Calculated properties

compound	system	functional	remark	¹⁷O quadrupolar coupling constant C_Q [MHz]
a-InGaZnO4 (low density, 4.75 g/cc)	O atom (bonded to 3 In and 1 Zn; 3.09 Å from the defect) at an O vacancy holding two H (charge 0; as two H on metals; the missing O was bonded to 1 In, 1 Ga and 1 Zn; nearest metals Ga at 2.0 Å, Zn at 2.2 Å, In at 2.2 Å, Ga at 3.0 Å and Zn at 3.7 Å)	HSE06 on r2SCAN geometries	such values missed their lab check; a learned potential made the glass	2.65